B11 CuTi, (100) slab, 7.7-Å-thick slab
functional: WC
DOS at the Fermi level: 0.970 states/eV per atom

Se2Ta in P6_3/mmc, sheet, 5L
functional: r2SCAN+D3(BJ)-ATM+SOC
DOS at the Fermi level: 0.760 states/eV per atom

TaMoSe4 in Cm
functional: PBE+D3(BJ)
DOS at the Fermi level: 0.534 states/eV per atom

Mg3Cd in P63/mmc, (0001) surface, 10.1 Å film
functional: GGA-PBEsol
remark: doubtful
DOS at the Fermi level: 0.290 states/eV per atom

GeNiPtSi in Pmn2_1
functional: r²SCAN
DOS at the Fermi level: 0.285 states/eV per atom

Si2Ta in I4/mmm, (001) slab, 12.3-Å-thick slab
functional: GGA-PBEsol
DOS at the Fermi level: 0.343 states/eV per atom

1T-PtSe2 in P-3m1
functional: GGA-PBE
DOS at the Fermi level: 0.259 states/eV per atom
average Fermi velocity: 4.050 10⁵ m/s

Ni in Fm-3m, (110) surface, 9.8 Å film
functional: GGA-PBE
DOS at the Fermi level: 1.642 states/eV per atom
spin polarization ratio near the Fermi energy: -81.86 %
highest spin moment of any atom: 0.749 μB